DFT results

Q: What does HSE06 give for a (100)-oriented film of Cu1 Rh2 W1 (~8 Å slab cut parallel to {110} of the tetragonal parent structure, with Co occupying the outermost Cu sites)?
A: The density of states within about 0.2 eV of the Fermi energy is 0.372 states/eV per atom, the spin polarization near E_F is 3.99 % and the highest spin magnetic moment among all atomic sites is 2.474 μ_B.

Task: estimate the MS-B86bl result for trigonal Mn2 O6 Ti1 [P-31m, #162] (remark: not the ground state).
Answer: highest spin magnetic moment among all atomic sites 2.688 μ_B

Q: What does SOGGA give for Ag_Au^{0} (5-fold site) in tetragonal Ag1 Al4 Au3 La2 [P-4m2, #115] (pure-element reservoirs, 30-atom supercell) (remark: doubtful: it includes the strain energy of another functional's geometry)?
A: The defect formation energy is 1.12 eV.

Task: estimate the r²SCAN result for a (110)-oriented surface of orthorhombic As1 Hf1 [Cmcm, #63] (film thickness 10.0 Å).
Answer: density of states within about 0.2 eV of the Fermi energy 0.478 states/eV per atom

Q: What does HSE06 give for trigonal C1 Hf6 O2 [P-31m, #162]?
A: The density of states within about 0.4 eV of the Fermi energy is 0.506 states/eV per atom, the isotropic shear modulus μ (Hill approximation) is 76.15 GPa, the E_VRH is 200.0 GPa, the c11 is 304.2 GPa, the c12 is 117.7 GPa and the c13 is 111.4 GPa.

Q: What does r²SCAN give for V_S^{0} (site 4 of 4) in monoclinic Hg1 S4 Zn3 [Pm, #6] (simulation box of 32 atoms)?
A: The calculated widest band gap in the vicinity of the Fermi level is 2.350 eV and the calculated gap between the highest occupied and lowest unoccupied levels is 2.350 eV.

Task: estimate the PBEsol+DMFT result for a (110)-oriented surface of tetragonal Co4 Fe5 Pd1 [P4/m, #83] (film thickness 9.0 Å).
Answer: long-time d-shell moment in the paramagnet (maximum over sites) 2.876 μ_B and largest instantaneous d-shell magnetic moment 2.968 μ_B

Q: What does r²SCAN give for Nb_Zr in hexagonal Ga1 Ni1 Zr1 [P-62m, #189] (1 out of 9)?
A: The unit-cell parameter a is 6.810 Å, the c-axis length is 3.450 Å, the average distance from the impurity site to the 11 nearest atoms is 2.761 Å and the ΔV_atom/V_atom is -0.951 %.

Q: What does r²SCAN give for V_O^{0} in rhombohedral O3 Si1 Sn1 [R-3, #148] (simulation box of 30 atoms)?
A: The maximum change in position of a host atom is 0.449 Å.

Task: estimate the TASK result for the (010) surface of GaAl4PAs4 [Imm2] (10.0 Å film).
Answer: ionization potential 5.67 eV

Q: What does PBEsol give for V_Mg^{0} (4-fold site) in rhombohedral Mg4 Rb1 Sb3 [R-3m, #166] (simulation box of 32 atoms)?
A: The calculated widest band gap in the vicinity of the Fermi level is 0.693 eV and the calculated gap between the highest occupied and lowest unoccupied levels is 0.000 eV.

Q: What does DD-r2SCANH give for Au_Mn in hexagonal C1 F1 K1 Mn1 O3 [P-6c2, #188] (1 out of 6) (remark: not the ground state)?
A: The calculated widest band gap in the vicinity of the Fermi level is 4.400 eV, the calculated gap between the highest occupied and lowest unoccupied levels is 4.400 eV, the cell spin magnetic moment is 24 μ_B and the highest spin magnetic moment among all atomic sites is 4.490 μ_B.

Task: estimate the HSE06 result for V_B^{0} (6-fold site) in hexagonal B3 Ir1 [P-6m2, #187] (simulation box of 72 atoms).
Answer: density of states within about 0.4 eV of the Fermi energy 0.292 states/eV per atom

Q: What does r²SCAN give for a (010)-oriented surface of monoclinic Ca5 S6 Sr1 [C2/m, #12] (film thickness 18.1 Å)?
A: The ionization potential is 4.65 eV.

Task: estimate the PBEsol+DMFT result for Si_S (site 3 of 3) in monoclinic Pd1 S6 Ta2 [C2/m, #12] (1 out of 18).
Answer: long-time d-shell moment in the paramagnet (maximum over sites) 0.028 μ_B and largest instantaneous d-shell magnetic moment 0.855 μ_B

Task: estimate the HSE06 result for a (100)-oriented surface of orthorhombic Ba1 In1 P1 [Pnma, #62] (film thickness 11.4 Å) (remark: doubtful: it includes the strain energy of another functional's geometry).
Answer: surface energy σ 0.79 J m⁻²

Task: estimate the LDA result for a (110)-oriented surface of tetragonal Ag1 Hf1 Zr1 [P4/mmm, #123] (film thickness 6.8 Å).
Answer: calculated VBM–CBM gap 0.00 eV

Q: What does HSE06 give for a neutral Si-on-Zn antisite (site 2 of 3) in La2Zn4Al3Si [P-4m2] (40-atom cell)?
A: The density of states within about 0.4 eV of the Fermi energy is 0.220 states/eV per atom.

Task: estimate the MACE-MPA-0 (machine-learned potential) result for rhombohedral cobalt metastannate [R-3, #148].
Answer: mean atomic volume 11.9 Å3/atom

Q: What does HSE06 give for a (100)-oriented surface of monoclinic Cl2 H3 Rb5 [C2/m, #12] (film thickness 12.5 Å)?
A: The calculated VBM–CBM gap is 3.11 eV.

Q: What does r²SCAN give for Mg substituting for Ag in NaAgO [Cmme] (1 in 8)?
A: The energy of substitution is -1.33 eV.

Task: estimate the rev-vdW-DF2 result for a sheet of TaPtSe3Te [Cm] (2 layers).
Answer: density of states within about 0.2 eV of the Fermi energy 0.565 states/eV per atom

Q: What does PBEsol give for cubic In2 N1 Ti6 [Fm-3m, #225]?
A: The density of states within about 0.2 eV of the Fermi energy is 1.469 states/eV per atom, the c11 is 136.3 GPa, the c12 is 141.3 GPa and the c44 is 79.67 GPa.

Q: What does PBEsol give for a (100)-oriented surface of monoclinic Bi1 Ge1 Pd1 [C2/m, #12] (film thickness 8.8 Å)?
A: The density of states within about 0.2 eV of the Fermi energy is 0.408 states/eV per atom.